compound; symmetry; case; method; remark; result
HfZr2TiN4; P-6m2; (11-20) surface, 4.6 Å film; HISS; -; computed bandgap 0.00 eV
2H-NbS2; -; -; TASK; -; density of states within about 0.4 eV of the Fermi energy 0.671 states/eV per atom
YScAlN3; P3m1; neutral N vacancy (site 2 of 6), 48-atom cell, from the pure elements; DFT (PBEsol); doubtful; energy of formation 2.35 eV
intermetallic IrNi2; I4/mmm; (0 0 1) face, 10.3 Å film; HSE12; -; density of states within about 0.2 eV of the Fermi energy 0.875 states/eV per atom
intermetallic Au2Zn2In; P4/mbm; (1 0 0) face, 3.9 Å film; r2SCAN meta-GGA; doubtful; work function 4.33 eV
intermetallic TiV; P4/nmm; (0 0 1) face, 12.9 Å film; r2SCAN+D3(BJ); -; density of states within about 0.2 eV of the Fermi energy 1.496 states/eV per atom
gadolinium zirconium oxide Gd2ZrO5; Cmcm; (0 0 1) face, 5.4 Å film; r2SCAN meta-GGA; -; largest atomic spin magnetic moment 6.749 μ_B
yttrium cobalt germanide YCoGe2; Cmcm; (1 0 0) face, 8.2 Å film; HSE06 hybrid DFT; -; computed bandgap 0.00 eV
intermetallic Ca2NiCuSn4; Amm2; (0 1 0) face, 8.7 Å film; r2SCAN meta-GGA; -; surface formation energy 0.74 J/m^2
Cd4MgS3Te2; I-4m2; neutral tellurium vacancy (V_Te), 30-atom cell; r2SCAN meta-GGA; -; "average outward breathing displacement of the defect's nearest neighbours -0.182 Å; largest displacement of a host atom 0.790 Å"
cobalt tungsten silicide Co2WSi2; I4/mmm; molybdenum atom occupying a tungsten lattice site (Mo_W), 1 in 5; r2SCAN meta-GGA; -; energy of substitution -0.65 eV
intermetallic MgTi2Rh3; P4/mmm; -; HISS; -; density of states within about 0.4 eV of the Fermi energy 0.443 states/eV per atom